Computed values

| compound | space group | functional | minimum distance from Te to its nearest neighbors [Å] | longest Te bond length in the first coordination shell [Å] |
|---|---|---|---|---|
| Bi1 Sb1 Se1 Te2 | C2/m | PBE+D3(BJ) | 2.966 | 3.065 |